Calculated properties

- rhombohedral PbAt2 (No. 166), atomically thin sheet, 3 monolayers: DFT-LDA electron affinity (EA) 4.38 eV
- orthorhombic ordered RbO2I0.25Cl0.75 (No. 44): DFT (r2SCAN) harmonic mean of the directional hole effective masses 1.756 m_0, E_mix (ref. RbO2Cl and RbO2I, both Cmcm) 8.030 meV per atom
- monoclinic ordered GaAs0.5Sb0.5 (No. 4), neutral Ga vacancy (V(Ga)) (next to 3 As, 2 Ga and 1 Sb), 32-atom host supercell, chemical potentials taken from the elemental phases: DFT (r2SCAN) energy of formation 0.21 eV
- cubic Ta2ZnN4 (No. 227), neutral Ta vacancy (V(Ta)), 28-site supercell: r2SCAN+D3(BJ) (remark: doubtful: the moment doesn't fit the electron count, so bands are partly filled on this k-mesh) total spin magnetic moment of the cell 3.209 μ_B, largest atomic spin magnetic moment 0.530 μ_B